First-principles data

crystal  symmetry  case  method  substitution energy [eV]
Pd3P  Pnma  As substituting for P, 1 in 8  DFT-PBEsol  0.8
trigonal SSeW  P3m1, No. 156  P_S (site 3 of 4), 1 of 12 replaced  PET-OMat-S+D3(BJ) (machine-learned potential)  1.4